Calculations on CrTaO4 (space group I41md) with r2SCAN+U yield a spin polarisation of a current along its best direction of 0.0 %, a largest altermagnetic splitting of 0.00 eV, a mean altermagnetic splitting of 0.000 eV and a lead of the best altermagnetic order over the best other of -9.2 meV per magnetic atom.
Calculations on NbSr2HO3 (space group Immm) with r2SCAN linear response, Monte Carlo yield a Néel temperature by linear response of 351 K.
Calculations on B2 zirconium cobalt with r2SCAN yield a largest atomic moment of 1.50 μB, a magnetisation of 0.35 T and a size of the spin polarisation at Fermi level of 56 %.
With the learned potential PET-MAD, at its own relaxed structure and not DFT's, we obtain for PdC6BiTe (space group P3m1) a volume in a learned potential, at its own relaxed structure of 16.40 Å³ per atom, a formation energy in a learned potential, at its own relaxed structures of -0.057 eV per atom and an energy above rivals in a learned potential, at its own relaxed structures of 65 meV per atom.
Calculations on Ni3Ta (space group P6_3/mmc) with r2SCAN yield a density of 12.37 g/cm³, an energy above competing phases of 20 meV/atom, a cohesive energy of 5.80 eV/atom and a states at Fermi level of 0.55 per eV per atom.
With r2SCAN+rVV10, we obtain for AlBiSe3 (space group Ama2) a formation energy of -0.69 eV per atom.
Calculations on ReNd2O5 (space group I4/m) with r2SCAN yield a formation energy of -3.02 eV per atom.
Calculations on GaReMo2Ge5 (space group I4mm) with r2SCAN yield a net magnetic moment of 0.00 μB per atom.
With r2SCAN+U+rVV10, we obtain for TiOI (space group Pmmn) a formation energy of -2.15 eV per atom.
With PBE, we obtain for Cu2FeS6 (space group Pnnm) a shear modulus of 38 GPa and a Young's modulus of 101 GPa.
Calculations on Sc4EuS5 (space group R-3m) with r2SCAN yield a volume of 18.9 Å³ per atom.
Calculations on KTaSe3 (space group P63mc) with PBE yield a net magnetic moment of 0.00 μB per atom.
Calculations on FeCoBaNaO4 (space group Pc) with r2SCAN yield a density of 4.65 g/cm³, an energy above competing phases of 90 meV/atom and a cohesive energy of 4.84 eV/atom.
With r2SCAN, we obtain for Tl3SeF (space group Cmcm) a net magnetic moment of 0.00 μB per atom.
Calculations on VMgLiF7 (space group Imma) with r2SCAN+U yield a volume of 13.3 Å³ per atom.
Calculations on TiCs2S3 (space group Cmcm) with HSEsol yield a volume of 30.1 Å³ per atom.
Calculations on K2ReBr6 (space group P21/c) with PBE yield a density of 3.98 g/cm³, an energy above competing phases of -26 meV/atom and a cohesive energy of 2.98 eV/atom. Experiment gives K2ReBr6 (J1_1 type, Fm-3m) a density of 4.4 g/cm³ (X-ray density).
Calculations on Y2SnSe5 (space group Pbam) with r2SCAN+rVV10 yield a computed band gap of 0.00 eV.
With r2SCAN+rVV10, we obtain for YLiTe2 (space group P-42_1m) a volume of 29.8 Å³ per atom.
With PBE, we obtain for Pt5Pr (space group P6/mmm) a formation energy of -0.70 eV per atom.
With r2SCAN, we obtain for Sn4AuCs5 (space group P-1) a volume of 50.1 Å³ per atom.
Calculations on Fe2MnSiN4 (space group I-42m) with r2SCAN yield a net magnetic moment of 0.00 μB per atom.
With r2SCAN+rVV10, we obtain for PdGeSe (space group F-43m) a shear modulus of 18 GPa and a Young's modulus of 51 GPa.
With r2SCAN, we obtain for Pb4TlCs3 (space group Pmmn) a net magnetic moment of 0.00 μB per atom.
Calculations on ZnLi2O2 (space group Pm) with r2SCAN yield a volume of 11.5 Å³ per atom.
Calculations on BeRb4P2 (space group R-3m) with r2SCAN yield a volume of 36.2 Å³ per atom.
Calculations on orthorhombic barium difluoride (space group Pnma) with r2SCAN+rVV10 yield a shear modulus of 23 GPa and a Young's modulus of 62 GPa. In the lab, BaF2 (Fm-3m) shows a shear modulus of 25.5 GPa (298 K, Hill average of single-crystal elastic constants, ultrasonic) and a Young's modulus of 65.6 GPa.
Calculations on SrSiTeO6 (space group P312) with HSE06 yield a volume of 12.8 Å³ per atom.
Calculations on manganic oxide (space group R-3) with r2SCAN+U yield a net magnetic moment of 1.60 μB per atom.
With r2SCAN, we obtain for NiTeO4 (space group P2/c) a net magnetic moment of 0.00 μB per atom.
Calculations on CdRaSiTe4 (space group I222) with HSE06+D3 yield a computed least direct gap of 1.45 eV, a density of 5.96 g/cm³ and an energy above competing phases of 3 meV/atom.
With r2SCAN, we obtain for SiCO4 (space group I-4) a volume of 10.4 Å³ per atom.